{"compound": "CHCN on N/Ti-terminated TiN(100)", "method": "RPBE//rev-vdW-DF2", "remark": "the same calculation in rev-vdW-DF2 missed its lab check", "formation energy E_f with respect to gaseous CH4, NH3 and H2 [eV]": 4.30}
{"compound": "amorphous InGaZnO4 (cooled at 270 K/ps)", "system": "Ga atom (neighbours O at 1.84, 1.86, 1.87 and 1.88 Å; nearest metal Zn at 2.97 Å; 4.47 Å from the defect) at an O vacancy (charge +1; the missing O was bonded to 1 Ga and 2 Zn; nearest metals Ga at 1.6 Å, Zn at 2.0 Å, Zn at 2.4 Å, Ga at 2.7 Å and Ga at 2.7 Å)", "method": "HSE06 on r2SCAN geometries", "remark": "not checked against measurements; a learned potential made the glass; this method's Ga and In couplings were 30 to 70% too small in two measured radicals; the isotropic part lacks core polarization; this form is never the stable one in HSE06", "A_iso(⁶⁹Ga) [MHz]": 75.8, "smallest-magnitude ⁶⁹Ga A-tensor principal value [MHz]": 72.5, "intermediate-magnitude principal value of the ⁶⁹Ga hyperfine tensor [MHz]": 73.1, "gallium-69 principal hyperfine parameter A of largest magnitude [MHz]": 81.9}
{"compound": "gaseous Si(CH2tBu)Cl3", "system": "name: trichloro(neopentyl)silane", "method": "ωB97M-V//ωB97X-D3(BJ)", "remark": "not checked against measurements", "ionization energy without geometry relaxation [eV]": 10.67, "adiabatic ionization energy (AIE) [eV]": 9.81, "vertical detachment energy of the anion [eV]": 2.45}
{"compound": "gas-phase oxidative addition Ir(hfac)(CO) + NH3 → IrH(hfac)(NH2)(CO)", "system": "hfac: hexafluoroacetylacetonate", "method": "transition-state theory with Eckart tunneling on PBE0-D3(BJ)//ωB97X-D3(BJ)", "remark": "the same calculation in ωB97M-V missed its lab check on rates; in ωB97M-V at 300 °C it's limited by collisions, so only an upper bound; overstated, as the saddle lies below the reactants; may be far slower at low pressure; the pair may be trapped as a complex", "log₁₀ of the second-order rate constant (cm³ molecule⁻¹ s⁻¹) in the infinite-pressure limit at 100 °C": -9.3, "log₁₀ of the second-order rate constant (cm³ molecule⁻¹ s⁻¹) in the infinite-pressure limit at 200 °C": -9.2, "log₁₀ of the second-order rate constant (cm³ molecule⁻¹ s⁻¹) in the infinite-pressure limit at 300 °C": -9.2, "log₁₀ of the second-order rate constant (cm³ molecule⁻¹ s⁻¹) in the infinite-pressure limit at 400 °C": -9.2}
{"compound": "MgO", "space_group": "Fm-3m, No. 225", "system": "O vacancy, in its lowest form at each charge", "method": "r2SCAN meta-GGA", "remark": "not checked against measurements", "diagonal component of the isotropic elastic dipole tensor, P_11 = P_22 = P_33 (charge state 0, positive for lattice expansion) [eV]": 2.3}
{"compound": "O3/bixbyite-In2O3(111) (clean surface)", "system": "coverage 0.56 per nm², intact", "method": "rev-vdW-DF2//r2SCAN+rVV10", "remark": "its spin isn't that in which it was relaxed; at best metastable, as a reacted form is lower in r2SCAN+rVV10", "adsorption energy, defined as E(adsorbate/surface) − E(surface) − E(free adsorbate) [eV]": -0.63}
{"compound": "extra Cu atom in amorphous hydrogenated SiC (SiC:H) containing 42% H", "system": "charge -1, Fermi level at mid-gap, mean over cells' lowest sites", "method": "r2SCAN+rVV10 on r2SCAN geometries", "remark": "not checked against measurements; the glass is a bond-switching model", "dissolution energy relative to bulk Cu [eV]": 1.67, "solution energy relative to an isolated Cu atom [eV]": -2.46}
{"compound": "Si(100)-(2×1) with two H per dimer, one on each dimer atom", "system": "reaction MoO2Br2 → MoOBr2(H)* + O* (in which its Mo-O bond parts, with what it took from the surface in brackets), 1.18 nm² cell", "method": "rev-vdW-DF2//r2SCAN+rVV10", "remark": "not checked against measurements", "ΔE, separated reactants → adsorbed products [eV]": -1.20}
{"compound": "bimolecular gas-phase addition step HCHO + MoO2Br2 → Mo(HCOO)(OH)Br2", "method": "r2SCAN-D4//ωB97X-D3(BJ)", "remark": "not checked against measurements", "ΔH_TS (T = 298 K, triplet, step 1/2, rel. to separated reactants) [kJ mol⁻¹]": 211.9}
{"compound": "gaseous Cu(tfac)2", "system": "tfac: trifluoroacetylacetonato", "method": "ωB97M-V//PBE0-D3(BJ)", "ground-spin-state multiplicity": 2}
{"compound": "Σ3 (22-1)/(001)[1-10] ATGB in CsCl-type NiAl", "method": "r2SCAN meta-GGA", "remark": "not checked against measurements", "W_sep (work of separation) [J m⁻²]": 3.88}
{"compound": "TiC", "space_group": "Fm-3m, No. 225", "system": "brittle cleavage parallel to the (311) crystallographic plane, cut between atomic planes 0.65 Å apart, with C outermost on one side and Ti on the other", "method": "r2SCAN meta-GGA", "remark": "r2SCAN probably overstates the clean faces' magnetism", "largest local moment μ_max for a cleavage gap opened by 1.9 Å without relaxation [μ_B]": 0.31, "largest local moment μ_max for a cleavage gap opened by 2.6 Å without relaxation [μ_B]": 0.46, "largest local moment μ_max for a cleavage gap opened by 3.6 Å without relaxation [μ_B]": 0.56, "maximum atomic moment m_max in the large-separation limit of rigid cleavage [μ_B]": 0.65}
{"compound": "hydrogenated amorphous silicon carbide (SiC:H) with 42% H (modelled as Si40C44H60)", "system": "one NH3 molecule, at one cell's bottleneck, centred 1.47 Å from the nearest atom of the undisturbed glass, closest contact H to H 1.69 Å", "method": "r2SCAN+rVV10", "remark": "not checked against measurements; the glass is a bond-switching model; a lower path may be missing", "permeation barrier (highest point on the lowest-barrier path through the glass, relative to the free gas) [eV]": 0.88, "energy barrier for diffusion along the easiest path through the glass (highest point minus lowest-energy site) [eV]": 1.29, "zero-point energy correction to the permeation barrier [eV]": 0.10}
{"compound": "gas-phase dissociative ionization e⁻ + RuMe3 → RuMe2 + CH3⁺ + 2 e⁻", "method": "PBE0-D3(BJ)//ωB97X-D3(BJ)", "remark": "not checked against measurements", "thermochemical threshold at 0 K [eV]": 12.40}
{"compound": "free-standing GeO2 in the rutile structure (P42/mnm, (001) slab, thickness = 6 cation layers)", "system": "bare", "method": "HSE06 on r2SCAN+rVV10 geometries", "remark": "not checked against measurements; the k-mesh can miss a band edge", "mean IE of the two faces [eV]": 8.21, "electron affinity referenced to the mean vacuum level of the two surfaces [eV]": 5.64, "computed band gap (counting any surface states) [eV]": 2.57}
{"compound": "Fe single atom + V_S(top) in free-standing 1H-WS2 monolayer", "method": "HSE06+rVV10 on r2SCAN+rVV10 geometries", "remark": "not checked against measurements", "through-layer migration barrier for an atom landing on the upper face, relative to its landing site [eV]": 4.86, "crossing barrier from the lower face to the upper face, with the landed adatom as initial state [eV]": 3.18}
{"compound": "wurtzite GaN with Lu on 4.17% of the cation sites", "system": "stress-free, one quasi-random Ga46Lu2N48 cell", "method": "r2SCAN+rVV10", "theoretical density [g/cc]": 6.363, "effective frequency of polar phonons polarised perpendicular to c [1/cm]": 551, "effective frequency of polar phonons polarized along c [1/cm]": 524}
{"compound": "Al2O3 on (0001) Al0.25Ga0.75N", "system": "N atom (bonded to 1 Al at 1.87 Å and 3 Ga at 1.94 to 1.97 Å; 3.3 Å from the defect's centre; 6.1 Å into the Al0.25Ga0.75N from the interface at the N face (000-1) of Al0.25Ga0.75N) at an N vacancy (charge 0; spin moment 1 μB; 6.1 Å into the Al0.25Ga0.75N from the interface at the N face (000-1) of Al0.25Ga0.75N) in a stack", "method": "PBEsol ΔSCF on HSE06 geometries", "remark": "atoms' shifts narrowly missed their lab check; one small model of the interface; the glass has partly ordered", "N 1s ΔBE (initial-state part, ref. mean BE inside Al0.25Ga0.75N without the defect) [eV]": -0.12, "total N 1s BE shift minus its initial-state part (ref. mean line inside defect-free Al0.25Ga0.75N) [eV]": -0.14}
{"compound": "tungstenite (WS2)", "space_group": "P63/mmc, No. 194", "system": "Br-on-S substitution", "method": "DD-RSH-CAM", "remark": "this method missed its lab check", "charge-state transition level (0/+) referenced to the VBM [eV]": 1.11, "donor ionization energy (0/+) [eV]": 0.51}
{"compound": "MoCl5 adsorbed on amorphous SiO2 with 4.1 OH per nm²", "system": "coverage 0.69 per nm², intact", "method": "ωB97M-V//r2SCAN+rVV10", "remark": "the same calculation in r2SCAN+rVV10 missed its lab check; one small patch, and a learned potential made the glass; the surface is metastable, as it has a lower form", "adsorption energy, defined as E(adsorbate/surface) − E(surface) − E(free adsorbate) [eV]": -0.98}
{"compound": "initially bare α-Al2O3(0001), after replacing 5.1 O per nm² by 2 Cl each", "system": "1.37 nm² cell", "method": "HSE06//r2SCAN+rVV10", "remark": "a rebuilt layer, which a real surface needn't reach", "slab VBM vs. vacuum [eV]": -8.74, "vacuum-aligned CBM energy of the slab [eV]": -4.45}
{"compound": "Heusler AlTiCu2", "system": "r2SCAN structure", "method": "LAK", "⟨v_F⟩ [×10⁵ m/s]": 5.62}
{"compound": "short-circuited metal-ferroelectric-metal capacitor with (001)-oriented Pca21 Hf0.5Zr0.5O2 and RuAl(110) electrodes", "system": "4 cation planes thick, ordered alloy, CsCl-type RuAl strained to fit the film, abrupt single-domain model, polarization counted from cubic fluorite, planes counted from the interface that the polarization points away from", "method": "r2SCAN+rVV10", "remark": "not checked against measurements", "cation ⟨q_Bader⟩ in cation layer 1 [e]": 2.50, "cation ⟨q_Bader⟩ in cation layer 2 [e]": 2.67, "cation ⟨q_Bader⟩ in cation layer 3 [e]": 2.66, "cation ⟨q_Bader⟩ in cation layer 4 [e]": 2.34}
{"compound": "elementary step SiCl4* → SiCl3* + Cl* on the Si termination of tetragonal MoSi2(112) at 7.3 nm⁻² N precoverage", "system": "1.24 nm² cell", "method": "harmonic transition-state theory on rev-vdW-DF2", "remark": "this method missed its lab check on clean surfaces' barriers; the layer has a lower arrangement that the search missed; the surface itself rearranges; may include a further rebuilding of the surface", "log10 of the reactive sticking probability at 300 °C, assuming no blocking by the layer": -5.6}
{"compound": "(0001) face of ruthenium with 25% of its hcp hollows filled by oxygen in a 2×2 superstructure", "system": "surface O atom (bonded to 2 Ru, and to Si of the adsorbate; 0.6 Å above the adsorbate-free surface's top heavy atom) beside reacted SiH2Cl2 (split into ClHSi (on O and Ru), H (on Ru) and Cl (on Ru)), coverage 0.99 per nm²", "method": "r2SCAN on r2SCAN+rVV10 geometries", "remark": "other products may be lower", "net Bader charge of the oxygen atom in the ground state [e]": -1.31, "atoms-in-molecules (AIM) charge on O with the core vacancy present and its charge counted [e]": -0.87}
{"compound": "single gas-phase pair of neutral K and Zn atoms", "system": "lowest electronic state found, relative to the separate atoms", "method": "scalar-relativistic Hartree-Fock", "remark": "not checked against measurements", "interaction energy ΔE_int at 0.2 Å [eV]": 10645.9, "interaction energy ΔE_int at 0.25 Å [eV]": 6533.3, "interaction energy ΔE_int at 0.3 Å [eV]": 4201.8, "interaction energy ΔE_int at 0.35 Å [eV]": 2842.8, "interaction energy ΔE_int at 0.4 Å [eV]": 2016.2, "interaction energy ΔE_int at 0.45 Å [eV]": 1481.2}
{"compound": "gas-phase dissociative ionization e⁻ + Zn(OtBu)2 → Zn(OtBu)⁺ + OtBu + 2 e⁻", "method": "r2SCAN-D4//ωB97X-D3(BJ)", "remark": "not checked against measurements", "thermochemical threshold at 0 K [eV]": 11.55}
{"compound": "the gas-phase dissociative electron attachment e⁻ + InMe2(CF3) → InMe(CF3) + CH3⁻", "method": "CCSD(T)//ωB97X-D3(BJ)", "remark": "not checked against measurements", "thermochemical threshold at 0 K [eV]": 2.68}
{"compound": "CHF2CF2OCHCF3⁺ + H + 2e⁻ channel in electron ionization of gaseous CF3CH2OCF2CHF2", "system": "parent molecule: 1,1,2,2-tetrafluoroethyl 2,2,2-trifluoroethyl ether", "method": "r2SCAN-D4//ωB97X-D3(BJ)", "thermochemical threshold at 0 K [eV]": 12.44}
{"compound": "elementary step CHNH* + * → CNH* + H* on Mo5Si3(110) with Si termination", "method": "harmonic transition-state theory on optB88-vdW//rev-vdW-DF2", "remark": "the same calculation in rev-vdW-DF2 missed its lab check on barriers; the barrier may be too low, as DFT didn't follow the whole path; a much lower path may exist", "log₁₀ of the forward rate constant k_f (s⁻¹) at 200 °C": 3.0, "log₁₀ of the forward rate constant k_f (s⁻¹) at 300 °C": 5.1, "log₁₀ of the forward rate constant k_f (s⁻¹) at 400 °C": 6.6, "log10 k_b (s⁻¹ per site, unit coverages) at 300 °C": 6.2}
{"compound": "V_O near the a-Al2O3/a-SiO2 interface", "system": "5.2 Å into the amorphous Al2O3 from interface 1, at a site bonded to 4 Al", "method": "TASK", "remark": "one site in one model; not converged with the cell's size; the same calculation in HSE06 missed its lab check", "U_eff (q = -1) [eV]": -0.35}
{"compound": "aqueous reaction H3PO4 + Y(OH)2(OY(OH)2(H2O))(H2O) → Y(OH)2(OP(O)(OH)2)(H2O) + Y(OH)3(H2O)", "system": "undissociated molecules at 1 mol/L in pure water, no explicit solvent", "method": "ωB97M-V/SMD//B3LYP-D4", "remark": "checked against only a few measurements", "ΔG_rxn at 25 °C [kJ mol⁻¹]": -35.5, "electronic energy difference ΔE_el (products minus reactants) [kJ mol⁻¹]": -41.7}